Q: What does PBE+D4 give for Ga4SeS5 (P1) (remark: doubtful: it includes the strain energy of another functional's geometry)?
A: The mixing energy relative to Ga₂Se₃ and Ga₂S₃ in the Cc structure is 4.197 meV/atom.

Q: What does RPBE give for Ga₄S₃Se₃ (P1) (remark: doubtful: it includes the strain energy of another functional's geometry)?
A: The mixing energy relative to Ga₂Se₃ and Ga₂S₃ in the Cc structure is 13.29 meV/atom.